Calculated properties

Crystal & Method & Remark & PKa at 25 °C \\
\hline
acid dissociation [AsO(OH)3] ⇌ [AsO2(OH)2]⁻ + H⁺ in water & PBE0-D3(BJ)/SMD//B3LYP-D4 with no outer waters and a literature proton hydration energy & the same calculation in ωB97M-V/SMD missed its lab check; the method's mean absolute error on like measurements is 4.1 log units & 5.6 \\